1. BaNi2As2 (space group C2/m): DFT-PBEsol electronic DOS in a window of about ±0.2 eV centered on the Fermi energy 0.697 states/eV per atom